Simulation summary

formula; system; method; remark; transition level above valence band of monoclinic ZrO2 (+1/0) [eV]; transition level below conduction band of monoclinic ZrO2 (+1/0) [eV]; transition level above valence band of amorphous SiO2 (+1/0) [eV]; transition level below conduction band of amorphous SiO2 (+1/0) [eV]
interstitial H near the interface of monoclinic ZrO2(001) on amorphous SiO2; 1.5 Å into the amorphous SiO2 from interface 1, bonded to 1 O at charge +1, bonded to 1 Si at charge -1; HSE; "one site in one model; one charge is only metastable; includes a wider rearrangement of the stack; the H stays a proton, with its electrons on the stack's own atoms; not converged with the cell's size; its depth differs with its charge; this method missed its lab check"; 5.35; -0.14; 5.89; 1.58